Calculated properties

- Li47MoO23N (space group Pm): DFT-r2SCAN shear modulus μ 44 GPa, Young's modulus 109 GPa
- In₃O₄ (space group Fd3̄m): DFT-r2SCAN shear modulus μ 36 GPa, Young's modulus 100 GPa
- Cs₂HgCd₂Te₄ (space group Ibam): r²SCAN+rVV10 shear modulus μ 10 GPa, Young's modulus 26 GPa
- Be2Sc2Al4O11 (space group C2/c): DFT-r2SCAN shear modulus μ 116 GPa, Young's modulus 295 GPa
- LiVMoO₆ (space group P1̄): DFT-r2SCAN shear modulus μ 37 GPa, Young's modulus 95 GPa
- ZnSe (space group Pbam): r²SCAN+rVV10 shear modulus μ 27 GPa, Young's modulus 71 GPa [lab value: ZnSe (F-43m): shear modulus = 29.1 GPa, Young's modulus = 67.2 GPa (polycrystal, 298 K, chemical vapour deposited)]
- TiTaVCo3Sn2Bi (space group Cm): DFT-r2SCAN shear modulus μ 73 GPa, Young's modulus 189 GPa
- GdBi₃₀CrSe₄₀S₈ (space group P1): r²SCAN+rVV10 shear modulus μ 17 GPa, Young's modulus 44 GPa
- Hg₃Ti₆N₄ (space group P6₃/mmc): DFT-r2SCAN shear modulus μ 86 GPa, Young's modulus 220 GPa
- Mn₄SiBi₂ (space group I4/mcm): DFT-r2SCAN shear modulus μ 28 GPa, Young's modulus 71 GPa
- AlTiN2 (space group R-3m): DFT-r2SCAN shear modulus μ 209 GPa, Young's modulus 502 GPa [lab value: Ti0.5Al0.5N (alloy): Young's modulus = 450 GPa (film, sputtered coating, approximate value, residual stress -1.5 GPa)]
- Mn₃₁ReN₃₂ (space group Pm3̄m): DFT-r2SCAN shear modulus μ 125 GPa, Young's modulus 312 GPa
- LaCo₂Al₃ (space group P6/mmm): DFT-r2SCAN shear modulus μ 66 GPa, Young's modulus 162 GPa
- Na2Mn13Ge3 (space group I4/mmm): DFT-r2SCAN shear modulus μ 31 GPa, Young's modulus 78 GPa
- Mg₁₇Ni₁₈RhO₃₆ (space group P1̄): r²SCAN+U shear modulus μ 117 GPa, Young's modulus 292 GPa
- brannerite-type zinc metavanadate: DFT-r2SCAN shear modulus μ 37 GPa, Young's modulus 92 GPa
- AgZnF3 (space group Pm-3m): DFT-r2SCAN shear modulus μ 31 GPa, Young's modulus 83 GPa
- V₂S₃ (divanadium trisulfide) (space group P2₁/m): r²SCAN+rVV10 shear modulus μ 52 GPa, Young's modulus 127 GPa
- PbTiI₆ (space group P3̄m1): r²SCAN+rVV10 shear modulus μ 4 GPa, Young's modulus 10 GPa
- AgCu₂TaTe₄ (space group P4̄2m): DFT-r2SCAN shear modulus μ 17 GPa, Young's modulus 43 GPa
- TiMnOs₂ (space group Fm3̄m): DFT-r2SCAN shear modulus μ 130 GPa, Young's modulus 332 GPa
- K₄IrAgSn₉ (space group Fmm2): r²SCAN+rVV10 shear modulus μ 5 GPa, Young's modulus 14 GPa
- Ag₃Hg(AsO₄)Te (space group P2₁3): DFT-r2SCAN shear modulus μ 21 GPa, Young's modulus 56 GPa
- ZrSi7 (space group Cmcm): DFT-r2SCAN shear modulus μ 55 GPa, Young's modulus 139 GPa